Calculated properties

radium lead oxide Ra2Pb3O8 in C2/m, #12 by r2SCAN → m*_DOS (electrons) 0.35 m₀, effective density of states in the conduction band at room temperature 5.3e+18 per cm³, energy of the next conduction band above the lowest one 2.47 eV, hole eff. mass 3.0 m₀, mdh* 5.0 m₀, valence band effective density of states Nv at room temperature 2.8e+20 per cm³
SrAg2Zn4 in I4/mmm by r2SCAN → ε2^inter(0.5 eV) 81, ε2^inter(0.75 eV) 47, ε2^inter(1 eV) 34, ε2^inter(1.25 eV) 31, ε2^inter(1.5 eV) 18, ε2^inter(2 eV) 14
Ag6(PF6)F6 in R-3, #148 by r2SCAN (remark: elastically unstable) → elastic constant C11 56.2 GPa, elastic constant C12 51.0 GPa, elastic constant C13 33.7 GPa, elastic constant C33 41.7 GPa, elastic constant C44 -1.5 GPa, elastic constant C14 0.7 GPa
SnGe3Te4 in Pmn21 by r2SCAN+rVV10 shifted to the HSE06 gap → calculated excess of the optical onset over the energy gap 0.05 eV, lowest photon energy with direct absorption coefficient α_dir ≥ 10 μm⁻¹ 1.01 eV, absorption coefficient at 589 nm from direct transitions 110 per μm, ideal solar cell efficiency for a 0.5 μm thick absorber with direct absorption only 23.8 %